Formula  Space group  System  Method  Result
antiperovskite InSc3N  -  ε = -3.6% along [110], all other strain components zero  r²SCAN  density of states within about 0.2 eV of the Fermi level 0.453 states/eV per atom; energy relative to the unstrained cell 17.98 meV/atom; uniaxial stress, positive in tension -9.480 GPa
LaBa2S3  P-3m1  -  PBEsol  volume 28.7 Å³ per atom
RhLiCs2F6  P-3m1  -  PET-MAD-S 1.6 (machine-learned potential)  formation energy -2.68 eV per atom
V3NbC4  Pmm2  -  vdW-DF-C09  volume 11.9 Å³ per atom